Compound & Symmetry & System & Method & Remark & Result \\
\hline
supported Cu_4 cluster on bare InP(110) & - & lowest form found, unreacted with the surface & HSE06+D3(BJ)//r2SCAN+rVV10 & the same calculation in r2SCAN+rVV10 missed its lab check; an atom lies within the surface; includes a change of depth between the clusters; rests on an intact structure that is metastable against reacting with the surface & E$_{frag}$ (2 + 2 atoms, fragments adsorbed) 0.27 eV \\
ZrO$_2$ in the tetragonal P42/nmc phase & - & clamped to the polar phase's (101) plane at +2% biaxial strain, in its own lowest orientation & DFT (r2SCAN) & the same calculation in r2SCAN+rVV10 missed its lab check & ΔE relative to the polar Pca2_1 film 18.6 meV per formula unit \\
missing O atom near the interface of noncrystalline Al$_2$O$_3$ with the β-Ga$_2$O$_3$(-201) surface & - & 1.0 Å into the amorphous Al2O3 from interface 2, total charge 0, reaction: the O vacancy + H2 → 2 H on its cations & HISS & one path at one site in one model; not checked against measurements & E$_{IS}$ − E(site⁰) − E(H$_2$, gas) 0.46 eV; E$_{TS}$ − E(site⁰) − E(H$_2$, gas) 1.65 eV; final-state energy relative to the isolated neutral site and gas-phase H$_2$ -1.57 eV \\
amorphous InGaZnO4 (cooled at 3 K/ps) & - & Ga atom (bonded to 4 O; 3.09 Å from the defect) at an O vacancy holding one H (charge -1; as H on metal; the missing O was bonded to 2 In and 1 Zn; nearest metals In at 1.8 Å, In at 1.9 Å, Zn at 2.2 Å, Ga at 3.3 Å and Zn at 3.5 Å) & LAK on r2SCAN geometries & such values missed their lab check; a learned potential made the glass; it may ionize in a larger cell; metals trap two of the electrons, and in HSE06 such forms are almost never as stable as charge +1 & nuclear quadrupole coupling constant C_Q of ⁷¹Ga 15.9 MHz \\
diffusion of the pair of substitutional Ti and a vacancy on Al sites along the Σ11 (113)[1-10] symmetric tilt grain boundary in L12 Al3Sc & - & - & RPBE & not checked against measurements; not relaxed in its magnetic state & segregation energy referenced to the identical defect in bulk Al$_3$Sc (negative values favor segregation) -0.12 eV \\
the reaction Ta(CH3)3Cl2* → Ta(CH3)2Cl2* + CH3* on Al-terminated Al3Ta(110) precovered with 7.2 CH3 per nm² & - & 1.4 nm² cell & harmonic transition-state theory on rev-vdW-DF2 & this method missed its lab check on clean surfaces' barriers; the layer has a lower arrangement that the search missed; the barrier may be too high, as the path starts above the reactants' lowest state; the layer rearranges into a higher form than its reference, and a lower one may exist; a lower path may have been missed; only an estimate, as no saddle converged; may be too fast, as any rise to the separated fragments isn't counted; DFT didn't follow the whole path & log10(k$_1$/s⁻¹), forward step, T = 200 °C -1.9; log10(k$_1$/s⁻¹), forward step, T = 300 °C 0.6; log10(k$_1$/s⁻¹), forward step, T = 400 °C 2.4; log10(s$_r$) at 300 °C, with s$_r$ the reactive sticking coefficient without blocking by the layer -13.9 \\
gas-phase dissociative electron attachment e⁻ + TeMe(NEt2) → TeMe⁻ + NEt2 & - & - & CCSD(T)//ωB97X-D3(BJ) & not checked against measurements & E$_{th}$ (thermochemical, 0 K) 0.06 eV \\
TiN(100) with each replaced N exchanged for 2 O, 5.6 per nm², starting from the bare surface & - & recoil ejection of TiO from the surface, kick along the outward normal to the group TiO as a whole with ligands that it shared with its neighbours, which has 3 Ti-N, 2 Ti-O and 1 O-Ti bonds to the surface and whose Ti lies 1.77 Å below the highest atom, 0.71 nm² cell at 0 K, one trajectory after a recoil of 13.95 eV & r2SCAN molecular dynamics & - & net rise of the TiO over the first 8.33 fs 0.53 angstrom; net rise of the TiO over the first 17.35 fs 1.06 angstrom; net rise of the TiO over the first 27.28 fs 1.57 angstrom; net rise of the TiO over the first 38.16 fs 2.07 angstrom; net rise of the TiO over the first 49.65 fs 2.54 angstrom; net rise of the TiO over the first 62.89 fs 3.05 angstrom \\
uncovered Co(0001) surface & - & reaction AlMe* → Al* + Me* (further dissociation; following AlMe3 → AlMe2* + Me* and then AlMe2* → AlMe* + Me*; the grafted Al is bonded to three Co of the surface), 0.84 nm² cell & RPBE//r2SCAN+rVV10 & not checked against measurements & ΔE‡ 1.66 eV; reverse barrier 0.40 eV \\
splitting of CH$_2$CHCH* into C$_2$H$_2$* and CH$_2$* on the NiAl(100) surface with aluminum as the outermost layer & - & - & optB88-vdW//rev-vdW-DF2 & not checked against measurements & energy of reaction with all species adsorbed separately -0.44 eV \\
tetragonal SrTiO3 & I4/mcm & Pt on Ti's site, net spin 1 μB at charge +1 and 0 μB at charge 0 & r2SCAN + one-dimensional multiphonon theory with HSE06 coupling & depends on the cell's size; may include a distortion of the host itself; other routes probably dominate; such values missed their lab check badly, and real capture can be far faster & direct NMP electron capture cross section, 300 K, charge state +1 1.4e-21 cm² \\
the gas-phase protolysis Ga(C2H5)F2 + HF → GaF3 + C2H6 & - & - & PBE0-D3(BJ)//ωB97X-D3(BJ) & - & reaction enthalpy ΔH$_r$ (298 K) -54.3 kJ/mol \\